{"compound": "gaseous Re(O)Me", "system": "name: methyloxorhenium", "method": "binary-encounter-Bethe (BEB) theory on Hartree-Fock orbitals with an ωB97M-V threshold", "remark": "not checked against measurements; Hartree-Fock's electronic state may differ from DFT's", "peak total electron-impact ionization cross section [Å²]": 9.31, "electron energy at the peak of the ionization cross section [eV]": 77}
{"compound": "gaseous B(SiH3)2", "system": "name: bis(silyl)boron", "method": "binary-encounter-Bethe (BEB) theory on Hartree-Fock orbitals with an ωB97M-V threshold", "remark": "not checked against measurements", "peak total electron-impact ionization cross section [Å²]": 11.1, "electron energy at the peak of the ionization cross section [eV]": 59}
{"compound": "gaseous SnCp2", "system": "name: bis(cyclopentadienyl)tin", "method": "binary-encounter-Bethe (BEB) theory on Hartree-Fock orbitals with an ωB97M-V threshold", "remark": "not checked against measurements", "peak total electron-impact ionization cross section [Å²]": 26.4, "electron energy at the peak of the ionization cross section [eV]": 68}
{"compound": "gaseous AlH2(OH2)", "system": "name: aquadihydridoaluminium", "method": "binary-encounter-Bethe (BEB) theory on Hartree-Fock orbitals with an ωB97M-V threshold", "remark": "not checked against measurements", "peak total electron-impact ionization cross section [Å²]": 7.07, "electron energy at the peak of the ionization cross section [eV]": 56}